First-principles data

Hf(HBr)(NH2)Br3* → Hf(NH2)Br3* + HBr* on Hf/N-terminated HfN(100) / harmonic transition-state theory on r2SCAN+rVV10//rev-vdW-DF2 (remark: the same calculation in rev-vdW-DF2 missed its lab check on barriers; freeing the products takes more than this barrier; a reactant or product has no intact minimum) / log₁₀ of the forward rate constant kf (s⁻¹) at 200 °C 9.8 / log₁₀ of the forward rate constant kf (s⁻¹) at 300 °C 10.2 / log₁₀ of the forward rate constant kf (s⁻¹) at 400 °C 10.5
the reaction Ti(CH3)Cl3* → TiCl3* + CH3* on Si-terminated C54-TiSi2(111) precovered with 5.9 I per nm², 1.36 nm² cell / harmonic transition-state theory on r2SCAN+rVV10//rev-vdW-DF2 (remark: the same calculation in rev-vdW-DF2 missed its lab check on clean surfaces' barriers; an adsorbed state may be short-lived; the layer has a lower arrangement that the search missed; only an estimate, as no saddle converged; may be too fast, as any rise to the separated fragments isn't counted) / log₁₀ of the forward rate constant kf (s⁻¹) at 200 °C 5.9 / log₁₀ of the forward rate constant kf (s⁻¹) at 300 °C 6.8 / log₁₀ of the forward rate constant kf (s⁻¹) at 400 °C 7.4
Ir(cyclo-CCH2CH2CHCHCH2CH2CH)* → Ir* + cyclo-CCH2CH2CHCHCH2CH2CH* on Ir(100) / harmonic transition-state theory on r2SCAN+rVV10//rev-vdW-DF2 (remark: the same calculation in rev-vdW-DF2 missed its lab check on barriers; a much lower path may exist; an earlier saddle may be higher; further bonds break past the saddle) / log₁₀ of the forward rate constant kf (s⁻¹) at 200 °C 2.6 / log₁₀ of the forward rate constant kf (s⁻¹) at 300 °C 4.5 / log₁₀ of the forward rate constant kf (s⁻¹) at 400 °C 5.7 / log10(k_rev/s⁻¹) at 300 °C, per site at unit coverages 8.1
adsorbed CH3CH(CH3)OH → adsorbed CH3CH(CH3)O + adsorbed H on Rh(111) bearing 2.5 Me-amd ligands per nm², 1.57 nm² cell, Me-amd: N,N'-dimethylacetamidinate / harmonic transition-state theory on optB88-vdW//rev-vdW-DF2 (remark: the same calculation in rev-vdW-DF2 missed its lab check on clean surfaces' barriers; may be too fast, as any rise to the separated fragments isn't counted) / log₁₀ of the forward rate constant kf (s⁻¹) at 200 °C 5.8 / log₁₀ of the forward rate constant kf (s⁻¹) at 300 °C 6.9 / log₁₀ of the forward rate constant kf (s⁻¹) at 400 °C 7.6
elementary step Al(N(CH3)2)2(EtCp)(ads) → Al(N(CH3)2)2(ads) + EtCp(ads) on Ni2Al3(10-11) (Al termination) / harmonic transition-state theory on optB88-vdW//rev-vdW-DF2 (remark: the same calculation in rev-vdW-DF2 missed its lab check on barriers; an adsorbate's ring lies on the surface, and has nearly left its metal) / log₁₀ of the forward rate constant kf (s⁻¹) at 200 °C 7.1 / log₁₀ of the forward rate constant kf (s⁻¹) at 300 °C 8.2 / log₁₀ of the forward rate constant kf (s⁻¹) at 400 °C 9.0
reaction of adsorbed ZrCl4 with adsorbed AlCl2 to adsorbed AlCl3 and adsorbed ZrCl3 on Al-terminated D0₂₃-ZrAl3(110) / harmonic transition-state theory on RPBE//rev-vdW-DF2 (remark: close to its periodic image, so may depend on the cell's size) / log₁₀(k1/s⁻¹), forward step, per site with θ = 1 for each adsorbed reactant, T = 200 °C 5.2 / log₁₀(k1/s⁻¹), forward step, per site with θ = 1 for each adsorbed reactant, T = 300 °C 6.5 / log₁₀(k1/s⁻¹), forward step, per site with θ = 1 for each adsorbed reactant, T = 400 °C 7.4 / log10(k_rev/s⁻¹) at 300 °C, per site at unit coverages 10.0
the reaction Al(N(CH3)2)Cl* → Al(N(CH3)2)* + Cl* on Al-terminated NiAl(100) / harmonic transition-state theory on optB88-vdW//rev-vdW-DF2 (remark: the same calculation in rev-vdW-DF2 missed its lab check on barriers) / log₁₀ of the forward rate constant kf (s⁻¹) at 200 °C 6.7 / log₁₀ of the forward rate constant kf (s⁻¹) at 300 °C 7.6 / log₁₀ of the forward rate constant kf (s⁻¹) at 400 °C 8.3 / log10(k_rev/s⁻¹) at 300 °C, per site at unit coverages 7.9
elementary step *H2O2 → 2 *OH on Mo(110) in the presence of 12.5 preadsorbed CO species per nm², surface cell area 1.12 nm² / harmonic transition-state theory on optB88-vdW//rev-vdW-DF2 (remark: the same calculation in rev-vdW-DF2 missed its lab check on clean surfaces' barriers; no saddle was found on the path) / log₁₀ of the forward rate constant kf (s⁻¹) at 200 °C 13.0 / log₁₀ of the forward rate constant kf (s⁻¹) at 300 °C 13.1 / log₁₀ of the forward rate constant kf (s⁻¹) at 400 °C 13.1 / log10(k_rev/s⁻¹) at 300 °C, per site at unit coverages -27.5
reaction Cu(acac)* → Cu* + acac* on Al/Cu-terminated η2-CuAl(001) (axes b < c < a), acac: acetylacetonate / harmonic transition-state theory on rev-vdW-DF2 (remark: this method missed its lab check on barriers) / log₁₀ of the forward rate constant kf (s⁻¹) at 200 °C 7.9 / log₁₀ of the forward rate constant kf (s⁻¹) at 300 °C 9.1 / log₁₀ of the forward rate constant kf (s⁻¹) at 400 °C 9.9 / log10(k_rev/s⁻¹) at 300 °C, per site at unit coverages 8.1
elementary step WOF3* → WOF2* + F* on the Si termination of tetragonal WSi2(112) at 12.9 nm⁻² O precoverage, surface cell area 1.24 nm² / harmonic transition-state theory on rev-vdW-DF2 (remark: this method missed its lab check on clean surfaces' barriers; the surface itself rearranges; the layer rearranges into a higher form than its reference, and a lower one may exist; may include a further rebuilding of the surface; may be too fast, as any rise to the separated fragments isn't counted; a reactant or product has no intact minimum; further bonds break past the saddle) / log₁₀ of the forward rate constant kf (s⁻¹) at 200 °C 12.3 / log₁₀ of the forward rate constant kf (s⁻¹) at 300 °C 12.4 / log₁₀ of the forward rate constant kf (s⁻¹) at 400 °C 12.4
CH3OH* → CH3O* + H* on Ru(10-15) with 1.2 chd per nm², 1.69 nm² cell, chd: 1,3-cyclohexadiene / harmonic transition-state theory on optB88-vdW//rev-vdW-DF2 (remark: the same calculation in rev-vdW-DF2 missed its lab check on clean surfaces' barriers) / log₁₀ of the forward rate constant kf (s⁻¹) at 200 °C 8.7 / log₁₀ of the forward rate constant kf (s⁻¹) at 300 °C 9.4 / log₁₀ of the forward rate constant kf (s⁻¹) at 400 °C 10.0 / log10(k_rev/s⁻¹) at 300 °C, per site at unit coverages 1.0
reaction AlH(CH3)2* → AlH(CH3)* + CH3* on Al-terminated RuAl(100) precovered with 3.1 (Cp) per nm², surface cell area 1.61 nm² / harmonic transition-state theory on RPBE//rev-vdW-DF2 (remark: an adsorbed state may be short-lived; no saddle, and the path may rise further) / log₁₀ of the forward rate constant kf (s⁻¹) at 200 °C 0.8 / log₁₀ of the forward rate constant kf (s⁻¹) at 300 °C 2.6 / log₁₀ of the forward rate constant kf (s⁻¹) at 400 °C 3.9
surface reaction CH2CHCHN(CH2)CH2(a) → CH2NCH2(a) + CH2CHCH(a) on Si-terminated NiSi2(111) with O preadsorbed at 7.8 atoms nm⁻², surface cell area 1.15 nm² / harmonic transition-state theory on optB88-vdW//rev-vdW-DF2 (remark: the same calculation in rev-vdW-DF2 missed its lab check on clean surfaces' barriers; the surface itself rearranges; the layer rearranges into a lower form than its reference; an adsorbed state may be short-lived; the layer has a lower arrangement that the search missed; counts from the reactant's rearranged layer; the search may have missed a lower arrangement of the layer; may include a further rebuilding of the surface) / log₁₀ of the forward rate constant kf (s⁻¹) at 200 °C -2.0 / log₁₀ of the forward rate constant kf (s⁻¹) at 300 °C 0.7 / log₁₀ of the forward rate constant kf (s⁻¹) at 400 °C 2.6
SiCl3N(CH3)2* → N(CH3)2* + SiCl3* on Co/Si-terminated CoSi2(110) / harmonic transition-state theory on optB88-vdW//rev-vdW-DF2 (remark: the same calculation in rev-vdW-DF2 missed its lab check on barriers; DFT didn't follow the whole path) / log₁₀ of the forward rate constant kf (s⁻¹) at 200 °C 5.3 / log₁₀ of the forward rate constant kf (s⁻¹) at 300 °C 6.5 / log₁₀ of the forward rate constant kf (s⁻¹) at 400 °C 7.3 / log10(k_rev/s⁻¹) at 300 °C, per site at unit coverages -0.5 / log₁₀ of the surface reaction probability per collision from the gas phase at 300 °C -3.9
AlHI(ads) → AlH(ads) + I(ads) on Al/Cu-terminated θ-CuAl2(101) / harmonic transition-state theory on optB88-vdW//rev-vdW-DF2 (remark: the same calculation in rev-vdW-DF2 missed its lab check on barriers) / log₁₀ of the forward rate constant kf (s⁻¹) at 200 °C 9.4 / log₁₀ of the forward rate constant kf (s⁻¹) at 300 °C 9.8 / log₁₀ of the forward rate constant kf (s⁻¹) at 400 °C 10.2 / log10(k_rev/s⁻¹) at 300 °C, per site at unit coverages 9.1
elementary step TaF5* → TaF4* + F* on Al3Ta(110) (Al termination) with CH3CH(CH2)CH3 pre-adsorbed at 3.6 per nm², surface cell area 1.4 nm² / harmonic transition-state theory on rev-vdW-DF2 (remark: this method missed its lab check on clean surfaces' barriers; the layer rearranges into a higher form than its reference, and a lower one may exist; an adsorbed state may be short-lived; may be too fast, as any rise to the separated fragments isn't counted) / log₁₀ of the forward rate constant kf (s⁻¹) at 200 °C 11.8 / log₁₀ of the forward rate constant kf (s⁻¹) at 300 °C 12.0 / log₁₀ of the forward rate constant kf (s⁻¹) at 400 °C 12.1
the reaction Ni(CH2CHCH2)(Cp)* → Ni(CH2CHCH2)* + (Cp)* on Ni/Si-terminated NiSi(010) (axes b < a < c) / harmonic transition-state theory on rev-vdW-DF2 (remark: this method missed its lab check on barriers) / log₁₀ of the forward rate constant kf (s⁻¹) at 200 °C 10.8 / log₁₀ of the forward rate constant kf (s⁻¹) at 300 °C 11.1 / log₁₀ of the forward rate constant kf (s⁻¹) at 400 °C 11.4 / log10(k_rev/s⁻¹) at 300 °C, per site at unit coverages -3.4
reaction Al(CH3)3* → Al(CH3)2* + CH3* on Al-terminated γ-TiAl(110) precovered with 4.4 N(CH3)2 per nm², surface cell area 1.37 nm² / harmonic transition-state theory on r2SCAN+rVV10//rev-vdW-DF2 (remark: the same calculation in rev-vdW-DF2 missed its lab check on clean surfaces' barriers; an adsorbed state may be short-lived; it may split as it lands; the saddle has no imaginary mode on a rigid slab; the layer rearranges into a higher form than its reference, and a lower one may exist; the slab's lower magnetic state isn't used) / log₁₀ of the forward rate constant kf (s⁻¹) at 200 °C -4.6 / log₁₀ of the forward rate constant kf (s⁻¹) at 300 °C -2.2 / log₁₀ of the forward rate constant kf (s⁻¹) at 400 °C -0.5
the reaction Rh(CH2CHCH2)(CO)2* → Rh(CH2CHCH2)(CO)* + CO* on Al/Rh-terminated RhAl(110) precovered with 15.8 Al per nm², 1.01 nm² cell / harmonic transition-state theory on optB88-vdW//rev-vdW-DF2 (remark: the same calculation in rev-vdW-DF2 missed its lab check on clean surfaces' barriers; the surface itself rearranges; may be too fast, as any rise to the separated fragments isn't counted) / log₁₀ of the forward rate constant kf (s⁻¹) at 200 °C 6.8 / log₁₀ of the forward rate constant kf (s⁻¹) at 300 °C 7.8 / log₁₀ of the forward rate constant kf (s⁻¹) at 400 °C 8.5 / log₁₀ of the surface reaction probability per collision from the gas phase at 300 °C 0.0
elementary step SiH3Cl* → SiH2Cl* + H* on NbSi2(10-12) (Si termination) with N(CH3)2 pre-adsorbed at 3.9 per nm², surface cell area 1.53 nm² / harmonic transition-state theory on rev-vdW-DF2 (remark: this method missed its lab check on clean surfaces' barriers; an adsorbed state may be short-lived; the layer rearranges into a higher form than its reference, and a lower one may exist) / log₁₀ of the forward rate constant kf (s⁻¹) at 200 °C 10.6 / log₁₀ of the forward rate constant kf (s⁻¹) at 300 °C 10.6 / log₁₀ of the forward rate constant kf (s⁻¹) at 400 °C 10.7
reaction Ni(CH2CHCH2)(Cp)* → Ni(CH2CHCH)(Cp)* + H* on Ni-terminated δ-Ni2Si(100) (axes b < a < c) / harmonic transition-state theory on r2SCAN+rVV10//rev-vdW-DF2 (remark: the same calculation in rev-vdW-DF2 missed its lab check on barriers; an adsorbate's ring lies on the surface, and has nearly left its metal) / log₁₀ of the forward rate constant kf (s⁻¹) at 200 °C 9.6 / log₁₀ of the forward rate constant kf (s⁻¹) at 300 °C 10.1 / log₁₀ of the forward rate constant kf (s⁻¹) at 400 °C 10.5 / log10(k_rev/s⁻¹) at 300 °C, per site at unit coverages 10.1
reaction Hf(CH3)2(Cp)* → Hf(CH3)2* + (Cp)* on Si-terminated HfSi(210) (axes b < c < a) / harmonic transition-state theory on RPBE//rev-vdW-DF2 (remark: DFT didn't follow the whole path) / log₁₀ of the forward rate constant kf (s⁻¹) at 200 °C -0.1 / log₁₀ of the forward rate constant kf (s⁻¹) at 300 °C 2.4 / log₁₀ of the forward rate constant kf (s⁻¹) at 400 °C 4.1 / log10(k_rev/s⁻¹) at 300 °C, per site at unit coverages 8.1